Computed values

According to r2SCAN meta-GGA, the recoil ejection of Cl from the surface of H-passivated Si₀.₅Ge₀.₅(100)-2×1 (one H on every dimer atom) after an uptake of 3.3 HCl/nm² (PKA: outermost Cl with 1 Cl–Si bond to the surface, direction: outward normal, cell: 1.22 nm², temperature: 0 K) has a Cl–Si internuclear separation for the bond holding it to the surface before the recoil is applied of 2.05 Å and a q(Cl) of the kicked atom (Bader partitioning, before recoil) of -0.73 e.